Calculated properties

BaTaNO2 (P4mm) | SevenNet-0+D3(BJ) (machine-learned potential) (remark: without LO-TO splitting) | top zone-centre optical mode 623 cm-1
manganese aluminum germanide (Mn2AlGe) (I4mm), lattice fixed to that of Mn2GaGe | DFT (r2SCAN) (remark: doubtful: the cells may be in different spin or electronic states, so their differences needn't come from the stated change; without LO-TO splitting) | top zone-centre optical mode 364 cm-1
CaZnGa2 intermetallic (R-3m) | hybrid DFT (HSE06) (remark: without LO-TO splitting) | top zone-centre optical mode 207 cm-1
WMoPtNi intermetallic (Pmmm) | PET-OMat-S (machine-learned potential) (remark: without LO-TO splitting) | top zone-centre optical mode 204 cm-1
MoRh3Al2 intermetallic (P4/mmm) | DFT (r2SCAN) (remark: without LO-TO splitting) | top zone-centre optical mode 391 cm-1
Fr2AsOCl4F (I4mm) | PET-MAD-S 1.6 (machine-learned potential) (remark: without LO-TO splitting) | top zone-centre optical mode 820 cm-1
L12 Pt3Sn (Pm-3m), +2% biaxial strain in the (001) plane | PET-OMat-S (machine-learned potential) (remark: without LO-TO splitting) | top zone-centre optical mode 165 cm-1
Al4BP5 (I-4m2) | PET-MAD-S 1.6 (machine-learned potential) (remark: without LO-TO splitting) | top zone-centre optical mode 641 cm-1
Sr2RuBO6 (Fm-3m) | DFT (r2SCAN) (remark: not the ground state; without LO-TO splitting) | top zone-centre optical mode 754 cm-1
cubic Pt3Al, (110)-plane biaxial strain: -1.6% | DFT-PBEsol (remark: without LO-TO splitting) | top zone-centre optical mode 242 cm-1
hafnium platinum silicide (HfPtSi) (F-43m), at 10 GPa | DFT (r2SCAN) (remark: without LO-TO splitting) | top zone-centre optical mode 289 cm-1
magnesium copper tin selenide (MgCu2SnSe4) (P-42m) | PET-OMat-S (machine-learned potential) (remark: without LO-TO splitting) | top zone-centre optical mode 295 cm-1
sodium yttrium ruthenium hydride (NaYRuH6) (F-43m) | DFT (r2SCAN) (remark: without LO-TO splitting) | top zone-centre optical mode 1893 cm-1
Sc2PbSnO6 (R3) | DFT-PBEsol (remark: without LO-TO splitting) | top zone-centre optical mode 654 cm-1
ordered SnS1.5Te0.5 (Pm) | r2SCAN+D3(BJ) (remark: without LO-TO splitting) | top zone-centre optical mode 314 cm-1
silver lead chloride (Ag2PbCl4) (C2/m), lattice fixed to that of Ag2PbBr4 | DFT (r2SCAN) (remark: without LO-TO splitting) | top zone-centre optical mode 206 cm-1